Sr4Te3Se (P2/c) by r2SCAN+rVV10 → mean atomic volume 35.4 A^3/atom